DD-r2SCANH with spin-orbit coupling gives LuBaHO₂ (P4/mmm, tetragonal) a calculated band gap of 4.62 eV.
r2SCAN+rVV10 gives GdFeSc30Te16Se32 (Fmm2) (remark: the magnetic order is undecided) a net moment of 0.15 μB/atom.
rev-vdW-DF2 predicts that GeC₁₁F₂₄ (P1, triclinic) has a volume of 13.9 Å³/atom.
HSE gives Ca9In2O12 (Cmcm) a calculated band gap of 4.19 eV.
r²SCAN gives the (001) surface of Ti2RuAu2 (I4/mmm) a work function of 5.00 eV.
r²SCAN predicts that scandium zirconium carbide (Sc₂Zr₆C₇) (Fm3̄m, cubic) has a shear modulus of 129 GPa and a Young's modulus of 317 GPa.
r²SCAN predicts that Cu₂PoO₄ (I4₁/a, tetragonal) has a net moment of 0.00 μB/atom.
When Ga2S3 (Cc) is measured, the cohesive energy is 3.92 eV per atom (heats of formation). When Ga2S3 (hexagonal) is measured, the density is 3.7 g/cm³. r²SCAN gives gallium(III) sulfide (C2/m, monoclinic) a density of 4.01 g/cm³, an energy above competing phases of 109 meV/atom and a cohesive energy of 3.59 eV/atom.